DFT results

MS-PBEl run on cubic NiZnAs (#216) finished: mean density of states in a window of roughly ±0.4 eV centred on E_F = 0.410 states/eV per atom
SCAN+rVV10 run on orthorhombic Au4In3Sb (#25), substitutional Hg on the Au site (next to 2 Au, 3 In and 4 Sb), substituted fraction x = 1/16 finished: mean density of states in a window of roughly ±0.4 eV centred on E_F = 0.320 states/eV per atom
LDA run on Y2CrFe (R3m), V substituting for Cr, 1 in 7 finished: mean density of states in a window of roughly ±0.4 eV centred on E_F = 1.235 states/eV per atom
vdW-DF3-opt1 run on tetragonal Pd9Au2Zn (#123) finished: mean density of states in a window of roughly ±0.4 eV centred on E_F = 1.058 states/eV per atom
WC run on monoclinic Ag4CuIn (#8) finished: mean density of states in a window of roughly ±0.4 eV centred on E_F = 0.285 states/eV per atom
PBEsol run on orthorhombic Ba2AuZn3 (#69), neutral Au vacancy defect, cell size N_atoms = 36 finished: mean density of states in a window of roughly ±0.4 eV centred on E_F = 0.698 states/eV per atom
r2SCAN run on tetragonal Ta5Pd (#123), neutral H in an interstitial position, cell size N_atoms = 24 finished: mean density of states in a window of roughly ±0.4 eV centred on E_F = 0.850 states/eV per atom
LDA run on AlB2-type TiB2 (P6/mmm), P substituting for B, 1 in 16 finished: mean density of states in a window of roughly ±0.4 eV centred on E_F = 0.237 states/eV per atom
HSE12s run on monoclinic RbTi5Se8 (#12), neutral Ti vacancy defect (site 3 of 3), cell size N_atoms = 28 finished: mean density of states in a window of roughly ±0.4 eV centred on E_F = 0.330 states/eV per atom
MS2 run on monoclinic YAg4Al8 (#12) finished: mean density of states in a window of roughly ±0.4 eV centred on E_F = 0.293 states/eV per atom
optPBE-vdW run on Zr4TaNb3N8 (Amm2), neutral N vacancy (next to 1 Nb, 1 Ta and 4 Zr), 32-atom cell finished: mean density of states in a window of roughly ±0.4 eV centred on E_F = 0.409 states/eV per atom
LDA run on monoclinic ordered Si0.5Sn0.5 (#10) finished: mean density of states in a window of roughly ±0.4 eV centred on E_F = 0.149 states/eV per atom
PBEsol run on tetragonal PtRh2S4 (#141), substitutional Sb on the S site, substituted fraction x = 1/16 finished: mean density of states in a window of roughly ±0.4 eV centred on E_F = 0.467 states/eV per atom
r2SCAN run on Ni7Cu2 (P-31m), neutral Ni vacancy (next to 6 Cu and 6 Ni), 27-atom cell finished: mean density of states in a window of roughly ±0.4 eV centred on E_F = 1.052 states/eV per atom, spin polarization P close to the Fermi level = -70.17 %, total spin magnetic moment of the cell = 13.68 μ_B, largest atomic spin magnetic moment = 0.781 μ_B
SCAN+rVV10 run on trigonal HfTa3C2 (#164), substitutional Na on the Hf site, doped with 16.7% sodium finished: mean density of states in a window of roughly ±0.4 eV centred on E_F = 0.463 states/eV per atom
PBEsol run on hexagonal magnesium diboride, substitutional C on the B site, substituted fraction x = 1/48 finished: mean density of states in a window of roughly ±0.4 eV centred on E_F = 0.218 states/eV per atom
HSE06 run on tetragonal Ba2Mg3AlGe4 (#115), substitutional As on the Ge site (site 1 of 3), doped with 5% arsenic (remark: doubtful: the cells may differ in a second way, such as a distortion that only some of them made, so their differences needn't come from the stated change) finished: mean density of states in a window of roughly ±0.4 eV centred on E_F = 0.174 states/eV per atom
HSE06 run on hexagonal Hf5Pt3 (#193) finished: mean density of states in a window of roughly ±0.4 eV centred on E_F = 0.569 states/eV per atom
HSE06 run on orthorhombic CrRu3 (#44) finished: mean density of states in a window of roughly ±0.4 eV centred on E_F = 0.772 states/eV per atom
HSEsol run on tetragonal La2ScRh4P3 (#115) finished: mean density of states in a window of roughly ±0.4 eV centred on E_F = 0.356 states/eV per atom
mBEEF run on V4Pd3 (P6/mmm) finished: mean density of states in a window of roughly ±0.4 eV centred on E_F = 1.102 states/eV per atom
HSE06 run on ZrW2 (P63/mmc) finished: mean density of states in a window of roughly ±0.4 eV centred on E_F = 0.378 states/eV per atom
PBEsol run on orthorhombic ScGaAl (#62) finished: mean density of states in a window of roughly ±0.4 eV centred on E_F = 0.548 states/eV per atom, G_Hill = 53.36 GPa, modulus of elasticity (Hill average) = 133.8 GPa, ν_VRH = 0.254, speed of sound (longitudinal, polycrystalline) = 6.038 km s⁻¹, v_t (polycrystal) = 3.468 km s⁻¹
r2SCAN run on orthorhombic FePd2Ni5 (#55), neutral Fe vacancy defect, cell size N_atoms = 32 finished: mean density of states in a window of roughly ±0.4 eV centred on E_F = 0.934 states/eV per atom, spin polarization P close to the Fermi level = -69.68 %, largest atomic spin magnetic moment = 3.323 μ_B
HISS run on orthorhombic Fe5Pt2Ni (#55), neutral Ni vacancy defect, cell size N_atoms = 32 finished: mean density of states in a window of roughly ±0.4 eV centred on E_F = 0.256 states/eV per atom, spin polarization P close to the Fermi level = -34.54 %, total spin magnetic moment of the cell = 68.61 μ_B, largest atomic spin magnetic moment = 3.458 μ_B
LDA run on rhombohedral Ga2Al3N3P2 (#160), substitutional S on the P site (next to 1 Al and 3 Ga), substituted fraction x = 1/8 finished: mean density of states in a window of roughly ±0.4 eV centred on E_F = 0.095 states/eV per atom
rSCAN run on NiAs-type scandium monotelluride, substitutional B on the Te site, doped with 25% boron finished: mean density of states in a window of roughly ±0.4 eV centred on E_F = 0.755 states/eV per atom
PBEsol run on cubic AuZn (#198) finished: mean density of states in a window of roughly ±0.4 eV centred on E_F = 0.242 states/eV per atom
vdW-DF2 run on orthorhombic VFe14Ir (#65), neutral vanadium-on-Fe antisite (site 2 of 6), cell size N_atoms = 32 (remark: doubtful) finished: mean density of states in a window of roughly ±0.4 eV centred on E_F = 0.879 states/eV per atom, spin polarization P close to the Fermi level = 4.78 %, total spin magnetic moment of the cell = 57.31 μ_B, largest atomic spin magnetic moment = 2.407 μ_B
LAK run on cubic ruthenium dioxide (#205), substitutional vanadium on the Ru site, substituted fraction x = 1/8 finished: mean density of states in a window of roughly ±0.4 eV centred on E_F = 0.577 states/eV per atom
vdW-DF-C09 run on tetragonal Nb4MoNi (#123) finished: mean density of states in a window of roughly ±0.4 eV centred on E_F = 1.023 states/eV per atom
PBEsol run on tetragonal pentaniobium trisilicide (#140), substitutional Au on the Nb site (11-fold site), doped with 5% gold finished: mean density of states in a window of roughly ±0.4 eV centred on E_F = 0.429 states/eV per atom